First-principles data

1. La3ScNi8 (R3m): DFT (r2SCAN) reflectivity at 450 nm 56 %, reflectivity at 550 nm 57 %, reflectivity at 633 nm 59 %, reflectivity at 650 nm 59 %
2. La$_{4}$Rh$_{7}$P$_{6}$ (Im$\bar{3}$m, No. 229): DFT (r2SCAN) reflectivity at 450 nm 35 %, reflectivity at 550 nm 44 %, reflectivity at 633 nm 56 %, reflectivity at 650 nm 56 %
3. ScRhZn$_{2}$ (I4/mmm, No. 139): DFT (r2SCAN) reflectivity at 450 nm 57 %, reflectivity at 550 nm 53 %, reflectivity at 633 nm 45 %, reflectivity at 650 nm 44 %
4. LaPtAs (I4$_{1}$md, No. 109): DFT (r2SCAN) reflectivity at 450 nm 38 %, reflectivity at 550 nm 42 %, reflectivity at 633 nm 40 %, reflectivity at 650 nm 39 %